DFT results

Within RPBE//r2SCAN+rVV10, the etch step (*Si)3Si(CH3) + H2O(g) → (*Si)2Si(CH3)(OH) + *SiH (H2O breaking the Si-Si back bond) on Si(111) surface with each topmost Si atom bonded to one H atom (1.15 nm² surface cell) (remark: not checked against measurements) is found to have an adsorption energy ΔE_ads of the unreacted species (more negative = more strongly bound) of 0.03 eV and a reaction energy ΔE_r (product relative to isolated reactants) of 0.86 eV.
The etch step Br2(g) → Br (held as an anion, near the surface but with no covalent bond to it) + Br (on the site's own Ge and its neighbour Ge), with the surface's Ge-Ge (the named bond) parted (the first reaction of Br2 near the Ge-Ge chain bond of (*Ge)(*GeH)2GeBr) on Ge(110), with one H on each top Ge atom (1.36 nm² cell) was studied in HSE06-D3(BJ)//r2SCAN+rVV10 (remark: not checked against measurements), where its adsorption energy E_ads prior to reaction, with negative values for exothermic adsorption equals -0.42 eV and its ΔE from the separated reactants to the product equals 0.23 eV.
Within HSE06-D3(BJ)//r2SCAN+rVV10, the reaction N-H* + Y(MeCp)3 → N-Y(MeCp)2* + MeCpH (first ligand exchange) on β-Si3N4(0001) with NH2 at 6.0 × 10¹⁴ cm⁻² and NH at 6.0 × 10¹⁴ cm⁻² (1.50 nm² supercell) (remark: not checked against measurements) is found to have a binding energy of the reactant to the surface (negative if bound) of -1.16 eV, an E_rxn (non-interacting reactants to non-interacting products) of 0.39 eV, a final-state energy with the by-product desorbed, referenced to the isolated reactants (best site found) of 0.15 eV, an energy of the adsorbed products relative to the separated reactants, prior to desorption of -0.15 eV and a desorption energy of the gas-phase product of 0.54 eV.
The reaction Hf-O-H* + ZrCl4 → Hf-O-ZrCl3* + HCl (next cycle's ligand exchange; following O-H* + HfCl4 → O-HfCl3* + HCl and then O-HfCl3* + H2O → O-HfCl2(OH)* + HCl and then O-HfCl2(OH)* + H2O → O-HfCl(OH)2* + HCl and then O-HfCl(OH)2* + H2O → O-Hf(OH)3* + HCl; the grafted Hf is bonded to one O and one OH of the surface) on α-cristobalite SiO2(101) terminated by 4.9 non-geminal single silanol groups per nm² (1.63 nm² surface cell) was studied in r2SCAN+rVV10 (remark: not checked against measurements), where its E_ads of the unreacted molecule (negative = bound) equals -1.97 eV.